Computed values

crystal & symmetry & functional & total magnetic moment per atom [μB/atom] \\
\hline
chromium titanium oxide (CrTi$_{2}$O$_{5}$) & #2 & r²SCAN+U & 0.00 \\
Ag3AsO4 & P-3m1 & r²SCAN & 0.00 \\
YScO3 & Ibca & r²SCAN & 0.00 \\
HfFeAl & Cmcm & r²SCAN & 0.00 \\
boron carbide (B$_{4}$C) & #8 & r²SCAN+rVV10 & 0.00 \\
cubic SrF2 & Fm-3m & r²SCAN & 0.00 \\
intermetallic Co$_{2}$Sn$_{13}$ & #2 & r²SCAN & 0.00 \\
scandium titanium nitride (Sc$_{2}$TiN$_{3}$) & #139 & r²SCAN & 0.00 \\